β-Si$_3$N$_4$(0001) termination carrying 6.0 NH$_2$ + 6.0 NH per nm², surface N atom (bonded to 2 H and Si, and to Si of the adsorbate; level with the adsorbate-free surface's top heavy atom) beside intact adsorbed SiH2I2, coverage 0.67 per nm² by r2SCAN on r2SCAN+rVV10 geometries → N Bader charge (ground state) -1.71 e, Bader charge of N with the core hole (hole charge included) -1.53 e
amorphous SiO$_2$ bearing 4.1 OH groups per square nanometer, N atom (in a molecule with no bond to the surface; bonded to 2 H and C; accepting an H bond from O) of intact adsorbed (3-aminopropyl)triethoxysilane, coverage 0.69 per nm² by r2SCAN on r2SCAN+rVV10 geometries (remark: one small patch, and a learned potential made the glass; the surface is metastable, as it has a lower form) → N Bader charge (ground state) -1.22 e, Bader charge of N with the core hole (hole charge included) -1.26 e, increase in the adsorbate's Bader electron population with the core hole (an overestimate of the charge transfer) 0.12
AlN, aluminum-site platinum (Pt$_\text{Al}$), charge -3, atom: N with 3 Al at 1.78 to 1.82 Å and 1 Pt at 2.10 Å, 2.1 Å from the defect by DFT (r2SCAN) → net Bader charge on N in the ground state -2.10 e, change in N Bader charge relative to the perfect crystal 0.30 e
GaN, complex formed by gallium-site tin and the nitrogen self-interstitial (Sn$_\text{Ga}$–N$_\text{i}$), charge 0, atom: N with 1 N at 1.57 Å, 2 Ga at 1.83 to 2.00 Å and 1 Sn at 2.08 Å, part of the defect by DFT (r2SCAN) → net Bader charge on N in the ground state -1.19 e, change in N Bader charge relative to the perfect crystal 0.42 e
Ru(0001) with a quarter monolayer of atomic oxygen adsorbed at hcp hollows in a (2×2) arrangement, N atom (bonded to 3 C) of intact adsorbed NEt3, coverage 0.99 per nm² by r2SCAN on r2SCAN+rVV10 geometries → N Bader charge (ground state) -1.18 e, Bader charge of N with the core hole (hole charge included) -1.17 e, increase in the adsorbate's Bader electron population with the core hole (an overestimate of the charge transfer) 0.44
bare Mo(110), N atom (bonded to N, and to 3 Mo of the surface) of intact adsorbed N2O, coverage 0.89 per nm² by r2SCAN on r2SCAN+rVV10 geometries (remark: at best metastable, as a reacted form is lower) → N Bader charge (ground state) -0.80 e, Bader charge of N with the core hole (hole charge included) -0.87 e, increase in the adsorbate's Bader electron population with the core hole (an overestimate of the charge transfer) 0.90